First-principles data

Formula; Space group; System; Theory; Remark; Result
InAl3P4; P-43m; Bi on Al's site, an ordered alloy; r2SCAN with HSE06 band edges; -; "0–0 transition energy for electron capture starting from charge state +1 1.24 eV; reorganisation energy λ for electron capture by a centre of charge +1 0.18 eV; average phonon energy for electron capture in charge state +1 42 meV; HR factor S, lower limit (e⁻ capture, charge state +1) 4.3; classical electron capture barrier for charge state +1 1.52 eV; 300 K emission peak width (FWHM) for capture of a CBM electron by the +1 charge state 0.25 eV"
bare CoSi2(111), ending in a Si-Co-Si trilayer; -; "Nb atom (in Cl3Nb; bonded to 3 Cl, and to 4 Si and 3 Co of the surface) of reacted NbCl5 (split into Cl3Nb (on Co and Si) and 2 × Cl (on Si)), coverage 0.91 per nm²"; PBEsol ΔSCF on r2SCAN+rVV10 geometries; "its lab check passed, but had no case like this; its calibration, in a metal, may not carry over; other products may be lower; less sure for a transition metal in a compound"; Nb 3d5/2 binding energy (referenced to the Fermi level, calibrated to one measured line) 203.65 eV
aqueous cleavage of the Si-Si bond of SiH₃-SiH₃ (a cluster model of silicon) by F⁻; -; explicit solvation by 6 further H2O, 1 mol dm⁻³ etchant, by an associative mechanism; PBE0-D3(BJ)/SMD//B3LYP-D4; "this method missed its lab check; rough, as its top isn't a saddle"; "Δ‡G at 25 °C (greatest increase from the reactants or any preceding local minimum) 93.3 kJ/mol; log10 of the per-bond transition state theory rate in s⁻¹ at 25 °C in 1 M etchant -3.5"
TiSi₂; Fddd; randomly placed Zn atoms on Si sites, 11.9 defects per 100 lattice sites, i.e. 18% of the Si sublattice; LDA on PBEsol geometries; -; density of states at the Fermi level 0.59 states/(eV atom)
MeOH adsorbed on bare amorphous HfO2; -; molecular adsorption, coverage 0.84 nm⁻²; r2SCAN+rVV10; "one small patch, and a learned potential made the glass; at best metastable, as a reacted form is lower in r2SCAN+rVV10"; "total Bader charge summed over the adsorbate atoms, net of nuclear charge 0.04 e; shift in the local vacuum level above the surface upon adsorption -0.51 eV"
diamond cubic Si; Fd-3m; vacancy of Si next to interstitial Li, charge +1, spin 1, about C3v symmetry, nucleus: Li with 3 Si at 2.48 to 2.49 Å, part of the defect, 2.48 Å from the atom with the most spin; DD-PBE0 on HSE06 geometries; -; "a_iso(⁷Li) 16.2 MHz; anisotropic ⁷Li hyperfine constant b (A∥ = a + 2b) -2.25 MHz; ⁷Li quadrupole coupling constant (QCC) -0.13 MHz; integrated spin magnetization in the atom's Voronoi volume 0.274 electrons"
low-density a-InGaZnO₄ (ρ = 4.75 g/cm³); -; "O atom (bonded to 1 Ga and 2 Zn; 2.50 Å from the defect) at an O vacancy (charge +2; the missing O was bonded to 1 In and 3 Zn; nearest metals Zn at 2.0 Å, Zn at 2.5 Å, In at 2.5 Å, Zn at 2.9 Å and Zn at 3.2 Å)"; LAK on r2SCAN geometries; "such values missed their lab check; a learned potential made the glass"; ¹⁷O quadrupolar coupling constant C_Q 4.14 MHz
hexagonal La₂O₃; P3̄m1; Sb_La, spin-polarized, total moment 1 μB at charge state +1 and 0 μB at charge state 0; r²SCAN; "one charge is never the lowest (negative U); this method missed its lab check"; "(+/0) charge transition level above the VBM 1.16 eV; (+/0) charge transition level below the CBM 3.07 eV"
isolated P adatom on Al(110); -; -; transition-state theory on RPBE with r2SCAN+rVV10's prefactor; the same calculation in r2SCAN+rVV10 missed its lab check on barriers; "rate constant k_hop(25 °C) per path, easiest direction 620 s⁻¹; rate constant k_hop(100 °C) per path, easiest direction 49000 s⁻¹; rate constant k_hop(250 °C) per path, easiest direction 7e+06 s⁻¹; rate constant k_hop(400 °C) per path, easiest direction 1.1e+08 s⁻¹"
wurtzite GaN; P63mc; Sc on Ga's site next to Sn on Ga's site, charge +1, atom: N with 2 Ga at 1.95 to 1.96 Å, 1 Sn at 2.03 Å and 1 Sc at 2.10 Å, 2.0 Å from the defect; PBEsol ΔSCF on r2SCAN geometries; such values missed their lab check; N 1s core-level binding energy shift from the defect-free crystal 0.40 eV
cubic In₂O₃; -; Zn_In–N_O center, q = +3, point group C1; RPBE at r2SCAN's lattice; -; ⟨d(N–O)⟩ over 2 O neighbors of the defect N 1.357 angstrom
bare AlN(101̄0) surface; -; "band of the antisymmetric N-C stretch of CH3 bonded to N (mixed with the rock of CH3 bonded to N; the 3rd highest in wavenumber of 3 such; 2 modes per cell) at the reacting site after the step Hf(NMe2)4 → Hf(NMe2)3* + NMe2*, supercell cross-section 0.9 nm²"; rev-vdW-DF2; the product may have lower forms; mean bond distance of the stretching bonds 1.479 angstrom
reaction Rh(Cp)* + O* → Rh* + cyclo[CH(O)CHCHCHCH]* on Rh(100); -; -; rev-vdW-DF2; this method missed its lab check; energy barrier measured from the isolated adsorbed reactants 1.82 eV
dissociation of adsorbed Al(CH₃O)Cl into Al(CH₃O)* and Cl* on Al-terminated ZrAl₃(110) (D0₂₃ structure); -; -; optB88-vdW//rev-vdW-DF2; the same calculation in rev-vdW-DF2 missed its lab check; Ea from the adsorbed reactant 0.67 eV
α-Al₂O₃; -; Mo_Al, spin-polarized, total moment 2 μB at charge state +1 and 3 μB at charge state 0; r2SCAN + one-dimensional multiphonon theory with HSE06 coupling; "other routes probably dominate; such values missed their lab check badly, and real capture can be far faster"; hole capture cross section by direct multiphonon emission at room temperature for the defect in charge state 0 5.3e-20 cm²
GaP; F4̄3m; As on Ga's site at the Ga core of the 90° Shockley partial, Burgers vector 1/6⟨112⟩, line along ⟨110⟩, glide plane (111), core structure: glide set, with the double-period reconstruction, one defect per 15.4 Å of line; r²SCAN; "this method missed its lab check in Si; includes the potential of a charged line, which depends on the cell"; "dislocation binding energy for a Fermi level 0.45 eV above the valence band maximum, positive if attractive 2.18 eV; dislocation binding energy for a Fermi level 1.27 eV above the valence band maximum, positive if attractive 1.45 eV"
β-Ga₂O₃; C2/m; Va_O–C_O center, at O sites with 3 Ga neighbors (average 1.91 Å) and 4 Ga neighbors (average 2.01 Å), spin moment 1 μB in the +1 charge state and 0 μB in the 0 charge state, with the 0 charge state in a metastable structure; HISS; "one charge is never the lowest (negative U); such values missed their lab check"; vertical excitation energy from the defect level to the CBM, initial charge state 0 2.17 eV
polar orthorhombic Hf₀.₇₅Zr₀.₂₅O₂ (space group 29) with cation-site Ca at 6.25% and compensating O vacancies on 3.12% of the O sublattice; -; σ = 0, single SQS configuration, Hf₂₃Zr₇Ca₂O₆₂; HSE06 on r2SCAN+rVV10 geometries; not checked against measurements; calculated band gap (counting any defect levels) 5.07 eV
bond-cleaving attack of F⁻ in water on the Ti–N bond of TiF₃-NHTi(OH)₃ (a model cluster for an oxidized Ti nitride surface); -; 3 additional explicit waters, etchant concentration 1 mol/L, via initial coordination of the entering group to the metal; r2SCAN-D4/SMD//B3LYP-D4; "this method missed its lab check; includes the metal's uptake of water; the metal may hold too few waters; forms with a further bridge, which can be much lower, were left out"; "free energy of the pre-reaction complex with respect to the isolated reactants at 25 °C -78.0 kJ/mol; Gibbs energy of activation Δ‡G for TS1 measured from the isolated reactants (formation of the Ti-F bond, 25 °C) -54.3 kJ/mol; ΔG(INT) relative to isolated reactants (bond unbroken, new metal-bound group other than H₂O, T = 25 °C) -104.6 kJ/mol; free energy of the product complex with respect to the isolated reactants at 25 °C -162.3 kJ/mol"
reaction Sc(cyclo[CCHCHCHCH])Cp2* → ScCp2* + cyclo[CCHCHCHCH]* on Sc/Si-terminated ScSi(010) (axes c < a < b); -; -; harmonic transition-state theory on rev-vdW-DF2; "this method missed its lab check on barriers; the saddle has no imaginary mode on a rigid slab; the barrier may be too low, as DFT didn't follow the whole path"; log10(k_rev/s⁻¹) at 300 °C, per site at unit coverages 5.7
MgO; -; Tc_Mg, spin-polarized, total moment 2 μB at charge state +3 and 3 μB at charge state +2; r²SCAN; "one charge would lose its carrier to a band; such barriers missed their lab check, and real ones can be far lower"; classical barrier for hole capture at charge state +2 (configuration-coordinate diagram) 0.48 eV
clean Co(0001); -; "C atom (in C2H6Al; bonded to 3 H and Al; C-Al 1.95 Å) of the adsorbed product of the step AlHMe2 → AlMe2* + H*, adsorbed at an areal density of 1.19/nm²"; PBEsol ΔSCF on r2SCAN+rVV10 geometries; "its lab check passed, but had no case like this; the product may have lower forms"; C 1s binding energy (referenced to the Fermi level, calibrated to one measured line) 283.26 eV
amorphous ternary oxide containing indium and gallium in a mole ratio of 1 to 1; -; "O atom (bonded to 2 In and 2 Ga; to 1 In and 2 Ga without the defect; 3.08 Å from the defect) at an O vacancy (charge +2; the missing O was bonded to 3 In; nearest metals In at 2.7 Å, In at 2.7 Å, Ga at 2.8 Å, In at 2.9 Å and In at 3.2 Å)"; LAK on r2SCAN geometries; "such values missed their lab check; a learned potential made the glass"; ¹⁷O quadrupolar coupling constant C_Q 3.57 MHz
a-SiOₓ (x = 1.75, Si₄₀O₇₀ model); -; reaction Si-O + H2 → Si-H + H-O of one molecule with one Si-O bond, at one 1.65 Å bond picked for a low transition state, with the attacked Si bonded to 3 O and 1 Si, and the leaving O to 2 Si at an angle of 135° to the bond, with the molecule beside it, before it reacts; r2SCAN+rVV10; the glass is a bond-switching model; "internuclear distance r between the attacked silicon and the leaving oxygen 1.65 angstrom; Si–H distance (attacked atom to the molecule's attacking atom) 3.57 angstrom; distance between the molecule's attacking and transferred hydrogen atoms 0.75 angstrom; internuclear distance r from the migrating H to the leaving-group O 2.74 angstrom"
wz-ZnS with a cation-site Mg concentration of 41.7%; -; σ = 0, single SQS configuration, Zn₂₈Mg₂₀S₄₈; HSE06; not checked against measurements; c-axis longitudinal acoustic velocity with piezoelectric stiffening 6.10 km s⁻¹
4H-SiC; P6₃mc; Wᵢ, 4H polytype, charge +4, atom: W with 6 C at 1.87 to 2.67 Å and 5 Si at 2.26 to 2.49 Å, part of the defect; HSE06 ΔSCF on r2SCAN geometries; such values missed their lab check, which had only other elements; W 4f XPS chemical shift vs. interstitial W (q = 0) 4.50 eV
Si on C's site near the interface of nitrided SiO2 on the polar faces of 4H-SiC; -; 0.4 Å into the 4H-SiC from interface 2, the C face, (000-1), of 4H-SiC against nitrided SiO2, at a site bonded to 1 O + 3 Si, Fermi level at the VBM of 4H-SiC, against Si and graphite; r²SCAN; "one site in one model; not checked against measurements"; "formation energy, charge state +1 0.27 eV; formation energy, charge state 0 0.23 eV"
2×1-reconstructed Ge(001), otherwise H-terminated; -; reaction AsCl3(g) → AsCl2* + Cl* (dissociative adsorption) at the two atoms of one dimer (bare Ge and bare Ge), periodic surface cell, 2.56 nm²; r2SCAN+rVV10; -; "d_As-Ge (new bond, final state) 2.50 angstrom; d_Cl-Ge (new bond, final state) 2.20 angstrom"
ordered Mg₀.₁₂₅Zn₀.₈₇₅Se; F4̄3m; Ir_Zn, ordered alloy, Wyckoff 4b, NN: 4 Se, d_avg = 2.47 Å, Δμi = 0 vs. pure elements; rev-vdW-DF2 with HSE06 band edges; not checked against measurements; "defect formation enthalpy with the Fermi energy at midgap 3.80 eV; q minimizing the formation energy E_f(q) at EF = Eg/2 above the VBM 0.00 e"
initially bare W(110), after adding 14.2 F per nm²; -; one impact of a neutral 25 eV Ar atom, incident along the normal, aimed at a point 0.1 Å from the highest W atom, on a line that passes 1.27 Å from F 1.6 Å above the top and 1.48 Å from F 1.6 Å above the top, slab at 0 K, depths below the host's highest atom, negative above it; r2SCAN molecular dynamics; one trajectory, not a mean; "projectile depth at 55 fs -2.16 angstrom; projectile depth at 74 fs -2.77 angstrom; projectile depth at 92.6 fs -3.37 angstrom; projectile depth at 113.1 fs -4.02 angstrom"
additional F atom in a-Ta₅₀Si₂₀N₃₀; -; avg. over cells, lowest-energy site occupancy 1/2, equilibrium with F₂ (ideal gas); RPBE on rescaled r2SCAN geometries; "not checked against measurements; a most stable site has a host atom moved to another place, and a lower one may have been missed; the glass itself settled at a site, which makes this unsure; a learned potential made the glass"; "base-10 logarithm of the gas pressure in bar at 25 °C -84.6; base-10 logarithm of the gas pressure in bar at 100 °C -65.9; base-10 logarithm of the gas pressure in bar at 400 °C -32.9"
CoSi; P2₁3; Br trapped at a vacancy of Si, Br adjacent to 7 Co and 6 Si, including the cost of creating the Si vacancy, relative to gas-phase Br₂ and pure silicon; PBEsol on rescaled r2SCAN geometries; not checked against measurements; "heat of solution without zero-point correction 4.99 eV; solution energy with zero-point vibrational energy (ZPVE) evaluated at the r2SCAN level 5.01 eV"